Simulation summary

BaZnOTe (space group P6<sub>3</sub>mc) by r2SCAN+rVV10 and r2SCAN (remark: signs depend on the cell's orientation) -> piezoelectric strain coefficient (d15) -5.7 pC/N, piezoelectric strain coefficient (d31) -3.1 pC/N, piezoelectric strain coefficient (d33) 8.0 pC/N
CuGaTeSe (space group Cc) by r2SCAN+rVV10 and r2SCAN (remark: signs depend on the cell's orientation) -> piezoelectric strain coefficient (d11) -0.4 pC/N, piezoelectric strain coefficient (d12) 0.2 pC/N, piezoelectric strain coefficient (d13) -0.1 pC/N, piezoelectric strain coefficient (d15) 1.6 pC/N, piezoelectric strain coefficient (d24) -1.5 pC/N, piezoelectric strain coefficient (d26) 1.1 pC/N
SrGa<sub>2</sub>O<sub>4</sub> (strontium gallate) (space group P2<sub>1</sub>) by DFT (r2SCAN) (remark: signs depend on the cell's orientation) -> piezoelectric strain coefficient (d14) -3.7 pC/N, piezoelectric strain coefficient (d16) -3.1 pC/N, piezoelectric strain coefficient (d21) 7.0 pC/N, piezoelectric strain coefficient (d22) -12.3 pC/N, piezoelectric strain coefficient (d23) -2.0 pC/N, piezoelectric strain coefficient (d25) -4.4 pC/N
FeSc<sub>2</sub>TiO<sub>6</sub> (space group P1) by r2SCAN+U and HSE06 (remark: signs depend on the cell's orientation) -> piezoelectric strain coefficient (d11) -1.1 pC/N, piezoelectric strain coefficient (d12) 1.2 pC/N, piezoelectric strain coefficient (d13) -0.1 pC/N, piezoelectric strain coefficient (d14) 7.7 pC/N, piezoelectric strain coefficient (d15) -4.3 pC/N, piezoelectric strain coefficient (d16) 2.9 pC/N
Ba<sub>2</sub>BiInS<sub>5</sub> (space group Cmc2<sub>1</sub>) by r2SCAN+rVV10 and r2SCAN (remark: signs depend on the cell's orientation) -> piezoelectric strain coefficient (d15) 12.0 pC/N, piezoelectric strain coefficient (d24) 7.2 pC/N, piezoelectric strain coefficient (d31) 0.4 pC/N, piezoelectric strain coefficient (d32) 8.6 pC/N, piezoelectric strain coefficient (d33) -6.4 pC/N
MgMn<sub>2</sub>Si<sub>4</sub>O<sub>12</sub> (space group C2) by r2SCAN+U and HSE06 (remark: signs depend on the cell's orientation) -> piezoelectric strain coefficient (d34) -1.0 pC/N, piezoelectric strain coefficient (d36) -3.3 pC/N
SrAlSiN<sub>3</sub> (space group P2<sub>1</sub>) by DFT (r2SCAN) (remark: signs depend on the cell's orientation) -> piezoelectric strain coefficient (d14) -3.4 pC/N, piezoelectric strain coefficient (d16) 4.1 pC/N, piezoelectric strain coefficient (d21) 0.7 pC/N, piezoelectric strain coefficient (d22) -0.1 pC/N, piezoelectric strain coefficient (d23) 0.5 pC/N, piezoelectric strain coefficient (d25) -0.9 pC/N
RbZnPO<sub>4</sub> (rubidium zinc phosphate) (space group P2<sub>1</sub>) by DFT (r2SCAN) (remark: signs depend on the cell's orientation) -> piezoelectric strain coefficient (d14) 2.0 pC/N, piezoelectric strain coefficient (d16) -6.6 pC/N, piezoelectric strain coefficient (d21) -2.0 pC/N, piezoelectric strain coefficient (d22) 5.0 pC/N, piezoelectric strain coefficient (d23) 1.3 pC/N, piezoelectric strain coefficient (d25) 2.3 pC/N